First-principles data

At the r2SCAN+rVV10 level, SnBi2Te4(10-17) (space group R-3m, #166) (half a plane of Bi2SnTe2 termination above Te) shows a surface energy per unit area of 0.40 J/m².
According to DFT-r2SCAN, full-Heusler PbPd2Sc(100) (half a plane of Pd termination above ScPb) has a surface energy per unit area of 1.27 J/m².
According to DFT-r2SCAN, Bi2Ag4O5(101) (space group Pnna, #52) (BiO termination above O) has a surface energy per unit area of 0.33 J/m².
According to DFT-r2SCAN, the (100) surface of Sc5Rh (space group C2/m) (ending in Sc over Sc and ScRh) has a surface energy per unit area of 1.16 J/m².
According to DFT-r2SCAN, Mg2CuO3(20-1) (space group C2/m, #12) (O termination above Mg) has a surface energy per unit area of 1.35 J/m².
According to DFT-r2SCAN, Al2NiGd(100) (space group Cmcm, #63) (Al2NiGd termination above Al2NiGd) has a surface energy per unit area of 1.73 J/m².
According to DFT-r2SCAN, AlGaO3(010) (space group Pna21, #33) (half a plane of O termination above half a plane of O, Al, Ga2AlO3, O, O, Ga2AlO3, Al and 2 O) has a surface energy per unit area of 1.68 J/m².
According to r2SCAN+rVV10, AgLaBaTe3(130) (space group Cmcm, #63) (Ag termination above BaTe) has a surface energy per unit area of 0.50 J/m².
At the r2SCAN+rVV10 level, In2ZnSeS3(001) (space group P2/m, #10) (Se termination above S) shows a surface energy per unit area of 0.14 J/m².
At the DFT-r2SCAN level, L21 AlNbRu2(111) (half a plane of Nb termination above Ru) shows a surface energy per unit area of 3.33 J/m².
At the DFT-r2SCAN level, the (11-1) surface of AuPO4 (space group C2/c) (ending in O (out of PO2) over PO (out of PO2) and O) shows a surface energy per unit area of 0.67 J/m².
At the DFT-r2SCAN level, the (010) surface of La2AgSi2 (space group C2/m) (ending in La2AgSi2 over La2AgSi2) shows a surface energy per unit area of 1.24 J/m².
At the r2SCAN+rVV10 level, AgY5Te4(110) (space group I4/m, #87) (Te termination above Y) shows a surface energy per unit area of 0.78 J/m².
According to DFT-r2SCAN, the (010) surface of BaTeO3 (barium tellurite) (space group P21/m, #11) (O termination above BaTeO) has a surface energy per unit area of 0.46 J/m².
According to DFT-r2SCAN, InTiNi2(110) (space group Fm-3m, #225) (InTiNi2 termination above InTiNi2) has a surface energy per unit area of 1.65 J/m².
According to DFT-r2SCAN, Sn2Ni2La(101) (space group I4/mmm, #139) (half a plane of La termination above Ni) has a surface energy per unit area of 1.11 J/m².
According to DFT-r2SCAN, Fe3B4(011) (space group Immm, #71) (half a plane of Fe termination above B) has a surface energy per unit area of 2.84 J/m².
At the DFT-r2SCAN level, antiperovskite CuCo3N(110) (half a plane of Co termination above CoCuN) shows a surface energy per unit area of 2.19 J/m².
According to DFT-r2SCAN, the (101) surface of Mo2C (dimolybdenum carbide) (space group Pnnm, #58) (Mo termination above C) has a surface energy per unit area of 2.54 J/m².
At the DFT-r2SCAN level, the (100) surface of BaZnP2O7 (barium zinc pyrophosphate) (space group P-1, #2) (O termination above O and BaZnO) shows a surface energy per unit area of 0.64 J/m².
According to DFT-r2SCAN, PrAsSe(101) (space group P4/nmm, #129) (Se termination above As) has a surface energy per unit area of 0.78 J/m².
At the DFT-r2SCAN level, VNb2O6(110) (space group P42/mnm, #136) (3 O termination above Nb4V2O6) shows a surface energy per unit area of 0.88 J/m².
At the r2SCAN+U level, NiBa2TeO6(10-14) (space group R-3m, #166) (half a plane of Ba termination above O) shows a surface energy per unit area of 1.14 J/m².
At the r2SCAN+rVV10 level, Bi3S4(20-1) (space group C2/m, #12) (BiS termination above S) shows a surface energy per unit area of 0.31 J/m².